Calculated properties

| formula | case | theory | remark | result |
|---|---|---|---|---|
| Co diffusion along the [1$\bar{1}$00] symmetric tilt boundary with a (11$\bar{2}$2) boundary plane in hcp Ru | - | DFT (PBEsol) | the same calculation in r2SCAN missed its lab check | migration barrier of the pair of substitutional Co and a vacancy on Ru sites (along [1-100]) 2.05 eV; migration barrier of the pair of substitutional Co and a vacancy on Ru sites (along [11-2-3]) 1.36 eV; migration barrier of the Co interstitial or interstitialcy (along [1-100]) 2.93 eV; migration barrier of the Co interstitial or interstitialcy (along [11-2-3]) 2.64 eV |
| a-SrTiO$_3$ | reaction Ti-O + H2 → Ti-H + H-O of one molecule with one Ti-O bond, attack on Ti in one TiO5 unit, breaking a representative 1.99 Å bond to O with 2 Ti and 2 Sr neighbors at 86°, 97° and 101° to that bond | r2SCAN on r2SCAN+rVV10 geometries | barely checked against measurements; a learned potential made the glass; other bonds change too; probably about 0.2 eV too low, to judge by coupled cluster on molecules; the search is unsure in glasses with a metal; reducing the cations instead may be far more favourable; includes the molecule's move from another atom, where it may react more easily | activation barrier (from the molecule's lowest state beside the bond) 1.25 eV |
| bare GaN(10-10) | band of the Ga-Cl stretch of Cl bonded to Ga (one mode per cell) at the reacting site after the step HfCl4 → HfCl3* + Cl*, 1.0 nm² cell | DFT (PBEsol) | the product may have lower forms | mean length of the stretching bonds 2.185 Å |
| amorphous GaZnO_x (Ga/Zn = 1/1) | O atom (bonded to 2 Ga and 1 Zn; 2.71 Å from the defect) at an O vacancy holding one H (charge -1; as H on metal; the missing O was bonded to 1 Ga and 3 Zn; nearest metals Zn at 1.7 Å, Zn at 1.9 Å, Ga at 2.2 Å, Zn at 2.6 Å and Ga at 3.2 Å) | DFT (r2SCAN) | such values missed their lab check; a learned potential made the glass; metals trap two of the electrons | quadrupole coupling C_Q of ¹⁷O 5.33 MHz; field-gradient asymmetry η 0.47 |
| 2H-S$_2$W | V$_\text{S}$, total magnetization (μB): 0 for q = 0, 1 for q = -1 | r2SCAN + one-dimensional multiphonon theory with HSE06 coupling | from an extrapolated curve; other routes probably dominate; such values missed their lab check badly, and real capture can be far faster | direct multiphonon capture cross-section at 300 K (electron capture at charge 0) 1.3e-15 cm² |
| amorphous 3:1:1 indium-gallium-zinc oxide | H atom (neighbours In at 1.91 Å (which has 4 O), In at 2.04 Å (5 O); nearest O at 2.72 and 2.77 Å) at an O vacancy holding one H (charge +1; as H on metal; the missing O was bonded to 4 In; nearest metals In at 2.1 Å, In at 2.2 Å, In at 2.6 Å, In at 2.6 Å and In at 3.7 Å) | LAK on r2SCAN geometries | such values missed their lab check, which had only other elements; a learned potential made the glass | quadrupole coupling C_Q of ²H 0.048 MHz; field-gradient asymmetry η 0.24 |
| hydrogen solute at the Σ9 (221)[1$\bar{1}$0] coincidence-site-lattice symmetric tilt boundary in bcc tungsten | area per solute atom of 0.90 nm² | DFT (r2SCAN) | only its sign was checked against measurements | Rice-Wang change in the work of separation per solute atom (negative if embrittling) (solute left where the cleavage finds it) -0.68 eV; change in the work of separation per area (solute left where the cleavage finds it) -0.12 J/m² |
| interstitial O near the a-Al$_2$O$_3$/a-InGaZn$_4$O$_7$ interface | depth of 0.1 Å in amorphous Al$_2$O$_3$ from interface 1, 2 O neighbor(s) in charge state +2, 2 Al and 3 Zn neighbor(s) in charge state -2 | TASK | one site in one model; shallow levels aren't counted; includes a wider rearrangement of the stack; the defect moves or rebonds away from this site | stable charge with the Fermi level at the VBM of amorphous InGaZn4O7 -1 e; stable charge with the Fermi level at the CBM of amorphous InGaZn4O7 -2 e |
| 5-cation-layer CeO$_2$(111) slab (fluorite, Fm-3m) in vacuum | exchange of one O for 2 F on both faces, 3 per face per 51 Å² cell | r2SCAN+rVV10 | not checked against measurements | surface energy (mean of both faces, relative to the crystal and free HF and H2O at 0 K) -0.41 J/m²; energy relative to the bulk cubic (fluorite, Fm-3m) phase and free HF and H2O at 0 K -129.8 meV per cation; energy change from the bare film (per O replaced by 2 F, taking up HF and giving off H2O, negative if favorable) -1.552 eV; magnitude of the difference between its faces' vacuum levels 0.00 eV; change in ionisation energy from the bare film (from the bulk band edge, mean of both faces) 1.04 eV |
| InP | Si$_\text{P}$, charge 0, spin 1/2, about Cs symmetry, nucleus: In with 1 Si at 2.55 Å and 3 P at 2.57 Å, 2.55 Å from the atom with the most spin | DD-PBE0 on HSE06 geometries | sensitive to the k-mesh; rough, as it's sensitive to the k-mesh; the isotropic part lacks core polarization | isotropic ¹¹⁵In hyperfine coupling a -63.6 MHz; axial ¹¹⁵In hyperfine coupling b (A∥ = a + 2b) -1.21 MHz |
| wz-GaN:Be,Hf with 25% Be and 25% Hf as percentages of all cation sites | zero pressure, single Ga$_{24}$Be$_{12}$Hf$_{12}$N$_{48}$ SQS realization, uniform (no nucleation or domain walls) switching through the layered hexagonal structure | DFT (r2SCAN) | not checked against measurements | switching barrier 223.2 meV per formula unit; energy of the reversed state relative to the start, with the dopants left in place 14.4 meV per formula unit; spontaneous polarization (half the charge switched along c) 109.5 μC/cm² |
| adsorbate-free β-phase Ga$_2$O$_3$(010) | ordered monolayer of the alcohol C4H10O (R-OH → RO* + H*, R = butyl, H* on a surface anion), surface density 1.46 molecules per nm², 1 in each cell | optB88-vdW on rev-vdW-DF2 geometries | this kind of calculation missed its lab check; such changes were mostly too negative; includes a rearrangement of the surface | change in work function on coating (the step in the vacuum level, with no band bending) -0.17 eV |
| one Ta adatom on the Rh(111) surface biaxially compressed by 1.5% | - | r2SCAN+rVV10 | not checked against measurements; the slab's magnetism may be an artefact | hopping diffusion barrier in the easiest direction 0.390 eV |
| Ge(100)-p(2×2) (clean, buckled dimers) | band of the rock of CH3 bonded to C (mixed with the rock of CH3 bonded to N; C-C stretch of CH3 bonded to C; the highest in wavenumber of 3 such; 5 modes per cell) at the reacting site after the step Hf(NEtMe)4 → Hf(NEtMe)3* + NEtMe*, 1.3 nm² supercell | rev-vdW-DF2 | not checked against measurements; the product may have lower forms | infrared intensity (per cell, field normal to the surface) 7.8 km/mol |
| gas-phase protolysis Ru(Me-amd)2(CO)2 + N2H4 → Ru(Me-amd)(NH2NH)(CO)2 + HMe-amd | HMe-amd: N,N'-dimethylacetamidine, Me-amd: N,N'-dimethylacetamidinate | transition-state theory with Eckart tunneling on PBE0-D3(BJ)//ωB97X-D3(BJ) | the same calculation in ωB97M-V missed its lab check on rates; overstated, as the saddle lies below the reactants | log10 of the rate constant in cm³ molecule⁻¹ s⁻¹ (100 °C, high-pressure limit) -15.8; log10 of the rate constant in cm³ molecule⁻¹ s⁻¹ (200 °C, high-pressure limit) -14.1; log10 of the rate constant in cm³ molecule⁻¹ s⁻¹ (300 °C, high-pressure limit) -13.4; log10 of the rate constant in cm³ molecule⁻¹ s⁻¹ (400 °C, high-pressure limit) -13.5 |
| reaction ZrCp2* → Zr(cyclo[CCHCHCHCH])(Cp)* + H* on Al-terminated D023-ZrAl3(110) | - | rev-vdW-DF2 | this method puts whole depositions too far uphill; an adsorbate's ring lies on the surface, and has nearly left its metal | reaction energy (each species adsorbed separately) -0.34 eV |
| A-La$_2$O$_3$ | C$_\text{O}$, total magnetization (μB): 2 for q = +2, 1 for q = +1 | DFT (r2SCAN) | one charge is never the lowest (negative U); the host also self-traps holes; such barriers missed their lab check, and real ones can be far lower | classical capture barrier from the configuration-coordinate curves (hole capture at charge +1) 0.53 eV; Marcus capture barrier (hole capture at charge +1) 0.45 eV |
| Ir_1 on Mo(100) | - | transition-state theory on r2SCAN+rVV10 with PBEsol's prefactor | this method missed its lab check on barriers; the slab's magnetism may be an artefact; the prefactor is assumed, and may be tenfold off | rate per path of exchange with a surface atom (25 °C) 5.3e-07 s⁻¹; rate per path of exchange with a surface atom (100 °C) 0.0029 s⁻¹; rate per path of exchange with a surface atom (250 °C) 51 s⁻¹; rate per path of exchange with a surface atom (400 °C) 12000 s⁻¹ |
| fluorinated ($\bar{1}$11) facet of m-HfO$_2$ carrying 18.3 F per square nanometre | ligand transfer F* + SnCl2 → Cl* + SnFCl, which hands Cl to a top Hf atom (originally bonded to 5 F and 3 O), surface unit cell of 1.31 nm² | HSE06-D3(BJ)//r2SCAN+rVV10 | not checked against measurements; the product has a lower form; the starting site has a lower form; the surface is metastable, as it has a lower form | reaction energy (from the separated reactants to the separated products) 2.25 eV |
| oxidation of the Si-Ge bond of Si(GeH$_3$)$_2$(OH)-GeH$_3$, a molecular model of SiGe, by CH₃C(O)OOH with HF in aqueous solution | 3 extra explicit H2O, preassociated etchant at 1 mol/L, multistep oxidation | ωB97M-V/SMD//B3LYP-D4 | this method missed its lab check; ωB97M-V's barriers for Ge and SiGe are far above those from measured etch rates | Gibbs energy barrier at 25 °C (largest rise from the reactants or any minimum reached first) 85.2 kJ/mol; log10 of the Eyring rate per bond in s⁻¹ (25 °C, 1 mol/L of preassociated etchant) -2.1 |
| cubic Y2O3 | Mn on Y's site, on the Y site with 6 O neighbours at a mean 2.28 Å, net spin 4 μB at charge 0 and 5 μB at charge -1 | DFT (r2SCAN) | the carrier changes its orbital on the way; the host also self-traps holes; from an extrapolated curve; such barriers missed their lab check, and real ones can be far lower | classical capture barrier from the configuration-coordinate curves (hole capture at charge -1) 0.12 eV |
| amorphous InGaZnO4 | Zn atom (bonded to 4 O; to 5 O without the defect; 3.74 Å from the defect) at an O vacancy with one H 4.2 Å away (charge -1; as H on metal; the missing O was bonded to 2 In, 1 Ga and 1 Zn; the metals nearest to the vacant site are In at 1.6 Å, In at 2.0 Å, Zn at 2.2 Å, Ga at 3.3 Å and Ga at 3.4 Å) | DFT (r2SCAN) | such values missed their lab check; a learned potential made the glass; metals trap two of the electrons, and in HSE06 such forms are almost never as stable as charge +1; the sign means little, as η is near 1 | quadrupole coupling C_Q of ⁶⁷Zn 18.0 MHz; field-gradient asymmetry η 0.96 |
| the aqueous cleavage of the Mo-O bond of MoO2(OH)-OMoO2OH (a cluster model of MoO3) by oxalic acid | 3 further explicit waters, etchant at 1 mol/L, a path on which the metal first binds the new group | PBE0-D3(BJ)/SMD//B3LYP-D4 | this method missed its lab check; the change with temperature is unreliable; rough, as its top isn't a saddle; the metal has fewer neighbors than in many solids, so may react far more easily than its film; the metal may hold too few waters; ωB97M-V's barriers on metals are below measured ones; forms with a further bridge, which can be much lower, were left out | log10 of the Eyring rate per bond in s⁻¹ (80 °C, 1 mol/L of etchant) 5.3 |
| O$_2$Si | Si recoil, α-quartz structure, PKA coordinated by 4 O, 180-atom supercell, T = 0 K, recoil direction ~3° from [10$\bar{1}$0] and 50° from the direction to a bonded neighbor, impact parameter 1.0 Å to the O atom 4.0 Å ahead, single trajectory at a PKA energy of 35.7 eV | RPBE on r2SCAN geometries | not checked against measurements | energy stored in the relaxed damage 6.49 eV |